* CdTe (F-43m) with As on 1.56% of the Te sites (2.3×10²⁰ cm⁻³), periodic array of neutral dopants, at the undoped r2SCAN+rVV10 lattice, no spin-orbit coupling: LAK on r²SCAN geometries (remark: not checked against measurements) dopant-induced energy shift of the lowest-lying state split from the valence-band edge -0.250 eV, share of the valence-band-edge spectral weight in the lowest split level 9 %, valence band edge shift due to doping (second split component from the bottom) 0.055 eV, SW of the 2nd-lowest VBM sublevel 91 %
* β-Si3N4 (P6_3/m, No. 176), Au interstitial, q = +1, defect density 1×10²⁰ cm⁻³, without phonon-carrier scattering, orientational average: r²SCAN + T-matrix and Boltzmann transport (remark: this method missed its lab check on dopants that give free carriers; the defect's scattering is probably a little low; this method makes the pure crystal's conductivity far too high; a defect's relative effect may be much too large) suppression of the phonon thermal conductivity at 300 K 43 %
* diamond (C), substitutional Al atom paired with a C vacancy, spin magnetic moments of 0 and 1 μB in charge states +1 and 0, respectively: hybrid DFT (HSE06) (remark: such barriers missed their lab check, and real ones can be far lower) activation barrier for capture of a hole at charge 0, Marcus model 0.50 eV
* Cu (Fm-3m, No. 225), atomic P_ads on the (100) face, surface: vicinal (9 -1 1) (no reconstruction), step-edge direction: [011], terrace width: 11.4 Å, coverage: 1 P per 7.6 Å of step: r²SCAN+rVV10 on rescaled PBEsol geometries (remark: this method missed its lab check) energy gain on moving from the preferred terrace site to the preferred step site (positive if more stable at the step) 0.09 eV, step energy change Δβ per unit length (P moved from terrace to step) -12 meV/Å, base-10 logarithm of the occupation of the most favourable step site relative to the most favourable terrace site (dilute Boltzmann approximation, 25 °C) 1.5, base-10 logarithm of the occupation of the most favourable step site relative to the most favourable terrace site (dilute Boltzmann approximation, 200 °C) 0.9, base-10 logarithm of the occupation of the most favourable step site relative to the most favourable terrace site (dilute Boltzmann approximation, 400 °C) 0.7
* Si2N2O (Cmc2_1, No. 36), C substitutional on N paired with an O vacancy, lowest-energy structure taken separately for each charge: DD-r²SCAN (remark: not checked against measurements) lowest principal value of the elastic dipole tensor for q = -1, EF = E_VBM (positive = expansive) -12.7 eV, median eigenvalue of Pij for q = -1 and EF = Ev (positive = lattice expansion) 1.5 eV, largest principal elastic dipole component, q = -1, Fermi level referenced to and set at the VBM (positive sign for lattice dilation) 5.5 eV
* 4H-SiC slab with SiO2-covered polar surfaces, C atom (bonded to 1 H at 1.09 Å and 3 Si at 1.85 to 1.86 Å; bonded to the added H; 3.9 Å into the 4H-SiC from the interface at the Si face (0001) of 4H-SiC) at a Si vacancy with added 2 H (charge -1; spin moment 1 μB; 3.4 Å into the 4H-SiC from the interface at the Si face (0001) of 4H-SiC) in a stack: PBEsol ΔSCF on HSE06 geometries (remark: atoms' shifts narrowly missed their lab check; one small model of the interface; the mean of any spin-split line) change in the same atom's C 1s binding energy on introducing the defect -0.52 eV
* the transition state of the gas-phase protolysis TiCpCl3 + N2H4 → Ti(NH2NH)CpCl2 + HCl, singlet path, step 1 of 2: ωB97X-D3(BJ) H–Cl distance (bond formed in the reaction) 1.99 angstrom, Mayer bond order for the hydrogen–chlorine bond established in the course of the reaction 0.26
* amorphous In-Ga oxide (In:Ga = 1:5), O atom (bonded to 3 Ga; 3.85 Å from the defect) at an O vacancy (charge 0; the missing O was bonded to 3 Ga; nearest metals Ga at 1.5 Å, Ga at 2.0 Å, Ga at 2.1 Å, In at 3.5 Å and Ga at 3.7 Å): HSE06 on r²SCAN geometries (remark: such values missed their lab check; a learned potential made the glass) electric quadrupole coupling constant C_Q of the O-17 nucleus 6.05 MHz
* SiH3I* → SiH3* + I* on the Ni/Si-terminated NiSi(010) surface (lattice parameters b < a < c): rev-vdW-DF2 (remark: it probably has a faster way to split) silicon-iodine distance in the activated complex (bond being broken) 2.85 angstrom, imaginary frequency of the transition state (magnitude, rigid slab) 76 1/cm, net Bader charge of the adsorbate at the transition state -0.12 e, zero-point energy contribution to the forward activation barrier -0.02 eV
* amorphous Ga-Zn-O with Ga:Zn = 1:2, H atom (neighbours Zn at 1.66 Å (which has 3 O), Zn at 1.69 Å (2 O); nearest O at 2.63 and 2.93 Å) at an O vacancy holding one H (charge -1; as H on metal; the missing O was bonded to 1 Ga and 2 Zn; nearest metals Zn at 1.4 Å, Ga at 1.6 Å, Zn at 2.3 Å, Zn at 3.2 Å and Zn at 3.3 Å): LAK on r²SCAN geometries (remark: such values missed their lab check, which had only other elements; a learned potential made the glass; metals trap two of the electrons, and in HSE06 such forms are almost never as stable as charge +1) ²H NMR quadrupolar coupling parameter C_Q 0.065 MHz, asymmetry ηQ of the quadrupole coupling tensor 0.41
* amorphous In-Ga-Zn oxide (In:Ga:Zn = 1:1:2), O atom (neighbours Ga at 1.82 Å (which has 4 O), Zn at 1.93 Å (5 O), In at 2.21 Å (6 O)), defect-free, quenched sample 6, 1 eV broadening, energy scale calibrated to ZnO's measured peak: r²SCAN with a full core hole (remark: such values missed their lab check; a learned potential made the glass) oxygen K-edge XAS onset (0.25 Mb cross-section threshold) 531.84 eV, normalized first moment of the O K-edge XAS spectrum over 528–548 eV 538.30 eV, E_peak (O K-edge XAS, peak 1 of 2) 533.7 eV, O K-edge absorption peak energy (2nd of 2 peaks) 536.6 eV
* c-In2O3, Ga substitutional on In paired with an In vacancy, 6-fold O-coordinated In site (mean distance 2.18 Å) and 6-fold O-coordinated In site (mean distance 2.19 Å), total magnetic moment 1 μB for q = -2 and 0 μB for q = -3, metastable configuration for q = -2: hybrid DFT (HSE06) (remark: one charge is never the lowest (negative U)) mass-weighted structural difference ΔQ = (Σ mi ΔR_i²)^½ between charge states -2 and -3 2.94 amu^½ Å, maximum displacement of any atom between the q = -2 and q = -3 geometries 0.17 angstrom
* gaseous Si2H5, name: disilanyl radical: G0W0@ωB97X-D3(BJ)//ωB97X-D3(BJ) (remark: not checked against measurements) IE of occupied level 7, numbered from the top with degenerate levels merged 16.5 eV, IE of occupied level 8, numbered from the top with degenerate levels merged 17.0 eV, IE of occupied level 9, numbered from the top with degenerate levels merged 18.6 eV
* monoclinic ZrO2, Ni substitutional on Zr, charge -1, spin 1/2, about C1 symmetry, nucleus: Zr with 7 O at 2.05 to 2.30 Å, 3.8 Å from the atom with the most spin: hybrid DFT (HSE06) (remark: hardly checked against measurements for such a metal; the isotropic part is numerically unsure by about 3 MHz; the isotropic part lacks core polarization) smallest-magnitude principal value of the ⁹¹Zr hyperfine tensor 4.59 MHz, ⁹¹Zr hyperfine interaction tensor eigenvalue of second-largest magnitude 4.63 MHz, ⁹¹Zr principal hyperfine coupling constant of largest magnitude 7.63 MHz
* wet-etch step in which aqueous NH2O⁻ breaks the SiH-Si bond at a Si(111)-like corner of the H-capped Si10 cage, plus 3 explicit H2O, etchant conc. 1 M, proceeding associatively: ωB97M-V/C-PCM//B3LYP-D4 (remark: this method missed its lab check; the change with temperature is unreliable) log10(k_Eyring/s⁻¹) per bond at 80 °C with 1 mol/L etchant 1.5
* a Ge dangling bond (backed by two Si and one Ge) near the interface of SiO2 on relaxed Si0.5Ge0.5(001), 0.5 Å into the Si0.5Ge0.5 from interface 2, total charge +1, reaction: Ge-H + H in a bond of the channel → bare Ge + H2: DFT (r2SCAN) (remark: one path at one site in one model; the same calculation in HSE06 missed its lab check) E(TS) − E(neutral DB) − E(H2, gas) − E(hole at Si0.5Ge0.5 VBM) 1.24 eV, final-state energy relative to the isolated neutral dangling bond, gas-phase H2 and a hole at the Si0.5Ge0.5 VBM 0.67 eV
* fluorinated anatase TiO2(001) with 4.7 terminal F per nm², after adsorption of 6.2 HF per nm², reaction HF(g) → HF(surface, split or whole), surface area of 1.28 nm² per cell: HSE06//r²SCAN+rVV10 (remark: not checked against measurements; a rebuilt layer, which a real surface needn't reach) integral reaction energy at this coverage, averaged from zero coverage -0.95 eV, incremental reaction energy, averaged from 4.7 per nm² up to this coverage -0.80 eV
* amorphous tin zinc oxide (Sn:Zn = 1:2 in atomic ratio) with interstitial hydrogen: DD-PBE0 (remark: a learned potential made the glass; not checked against measurements; in r2SCAN it would probably ionise first at some sites) σ of the lowest single-hop Em over sites (H transfer from metal to metal, charge -1) 0.37 eV
* Ge at the Mo/TiN coincidence phase boundary, (110) plane of Mo against the Ti-terminated (111) plane of TiN, 1 solute per 0.98 nm², 14:13 surface unit cell match, twist angle 0.8°, TiN strain 0.2% and -2.7%: RPBE (remark: the same calculation in r2SCAN missed its lab check; an idealized interface, with no sites tried inside the TiN) Rice-Wang embrittlement energy per solute atom, signed negative for embrittlers and positive for cohesion enhancers, solute ending up on the Mo fracture surface -0.98 eV
* [AgBr(H2O)3] in water, T-4 geometry, singlet spin state: ωB97M-V/SMD//B3LYP-D4 with 12 explicit outer waters Σq_IAO(outer H2O) 0.05 e
* amorphous InGaZn4O7 capped with amorphous HfO2, Hf atom (bonded to 5 O at 1.98 to 2.11 Å; 3.2 Å from the defect's centre; 1.0 Å into the amorphous HfO2 from the interface) at an O vacancy with added 2 H (charge +2; 1.4 Å into the amorphous InGaZn4O7 from the interface) in a stack: r²SCAN ΔSCF on HSE06 geometries (remark: atoms' shifts narrowly missed their lab check; one small model of the interface; includes a wider rearrangement of the stack; atoms move off their sites; the frozen core made Hf's shifts 21% too large in test molecules) ΔEB(Hf 4f) referenced to the average line position inside the a-HfO2 layer without the defect 0.06 eV
* wurtzite GaN (P6_3mc, No. 186), Cd substitutional on Ga paired with a S substitutional on N, charge +1, spin 1/2, about C1 symmetry, nucleus: Cd with 3 N at 2.10 to 2.21 Å and 1 S at 2.40 Å, part of the defect, 2.21 Å from the atom with the most spin: DD-PBE0 on HSE06 geometries net unpaired spin inside the atomic Voronoi polyhedron 0.035 electrons
* reaction HI* → H* + I* on Ru(0001) precovered with 2.9 tmm per nm², 1.02 nm² cell, tmm: trimethylenemethane: r²SCAN+rVV10//rev-vdW-DF2 (remark: not checked against measurements) ΔE of reaction with adsorbates at infinite separation -2.62 eV
* amorphous Ga-Zn-O with Ga:Zn = 1:5, O atom (bonded to 4 Zn; 2.78 Å from the defect) at an O vacancy holding two H (charge 0; as two H on metals; the missing O was bonded to 4 Zn; nearest metals Zn at 1.6 Å, Zn at 2.1 Å, Zn at 2.1 Å, Zn at 2.7 Å and Zn at 3.5 Å): HSE06 on r²SCAN geometries (remark: such values missed their lab check; a learned potential made the glass; includes a lasting rearrangement of the glass) electric quadrupole coupling constant C_Q of the O-17 nucleus -1.12 MHz
* ZrO2 (polar orthorhombic Pca2₁) doped with Nd on 6.25% of the cation sublattice and charge-balanced by vacancies on 1.56% of O sites, in-plane lattice fixed to the polar phase's (001) plane at 0% biaxial strain, most stable orientation of this phase, one Zr30Nd2O63 special quasirandom structure: r²SCAN+rVV10 (remark: not checked against measurements) energy referenced to the polar Pca21 film 0.0 meV per formula unit
* wurtzite AlN (P63mc), Co on Al's site, net spin 3 μB at charge -1 and 2 μB at charge -2: hybrid DFT (HSE06) (-1/-2) charge transition level above the VBM 5.53 eV, (-1/-2) charge transition level below the CBM 0.06 eV
* an adatom of Ta on free-standing monolayer 2H-MoS2: r²SCAN+rVV10 (remark: the adatom has sunk in, nearly as a split interstitial; the same atoms are lower as another defect; such values missed their lab check) acceptor ionization energy (0/-1) 1.81 eV, (0/-1) charge transition level below the CBM -0.04 eV, vacuum-referenced (0/-1) charge transition level -4.35 eV
* bulk InF3 (R-3c), etch reaction InF3(s) + 2 PEt3(g) → InF3(PEt3)2(g): r²SCAN+rVV10 overall energy of reaction per atom etched 0.51 eV
* amorphous In-Zn oxide (In:Zn = 1:3), In atom (with a share of the trapped electrons; neighbours O at 2.14, 2.16, 2.17 and 2.22 Å; nearest metal In at 2.93 Å; 1.98 Å from the defect) at an O vacancy (charge 0; the missing O was bonded to 2 In and 1 Zn; nearest metals In at 2.0 Å, In at 2.1 Å, Zn at 2.6 Å, Zn at 2.8 Å and Zn at 3.4 Å): DFT (r2SCAN) (remark: not checked against measurements; a learned potential made the glass; it may ionize in a larger cell; with the core hole its sign may differ) ΔEB(In 1s, initial state) with respect to the pristine-film In average 0.28 eV, In 1s binding energy shift without final-state effects, relative to the same atom in the absence of the defect 0.39 eV
* zinc-blende CdTe (F-43m, No. 216), Ta substitutional on Cd, spin magnetic moments of 1 and 2 μB in charge states +2 and +1, respectively: hybrid DFT (HSE06) mass-weighted structural difference ΔQ = (Σ mi ΔR_i²)^½ between charge states +2 and +1 3.02 amu^½ Å, maximum displacement of any atom between the q = +2 and q = +1 geometries 0.08 angstrom
* Mo (Im-3m, No. 229), brittle cleavage along a (100) sheet of Te solutes occupying Mo lattice sites, 1 Te per 4 primitive in-plane unit cells (planar density 2.52 × 10¹⁴ cm⁻²), electrically neutral cell, fracture plane between layers initially 1.58 Å apart: r²SCAN+rVV10 on r²SCAN geometries (remark: not checked against measurements; r2SCAN probably overstates the clean faces' magnetism) ideal work of separation to form two relaxed surfaces 6.01 J/m2
* the gas-phase protolysis BBrF2 + HF → BF3 + HBr: ωB97M-V//ωB97X-D3(BJ) (remark: this method missed its lab check on activation energies) activation enthalpy ΔH‡ at 298 K for the singlet pathway from isolated reactants 34.5 kJ mol⁻¹